DFT results

[r2SCAN meta-GGA] Co at the Ir(111)/N-terminated wurtzite AlN(000-1) coincidence interface, one solute atom per 0.77 nm², matched at 4:3 surface cells, rotated by 30°, AlN strained by 1% and 1% (remark: not checked against measurements; an idealized interface, with no sites tried inside the AlN; the fracture surfaces are metastable; includes a transfer of charge that parted faces wouldn't have): surface segregation energy, substitutional solute in bulk Ir to the AlN fracture surface, negative if bound = -0.88 eV
[r2SCAN meta-GGA] interfacial Mn at coincident Ir(111)/TiN(001), one solute atom per 1.02 nm², matched at 16:11 surface cells, rotated by 4.3°, TiN strained by 3.6% and 0.3% (remark: not checked against measurements; an idealized interface, with no sites tried inside the TiN): surface segregation energy, substitutional solute in bulk Ir to the TiN fracture surface, negative if bound = 2.77 eV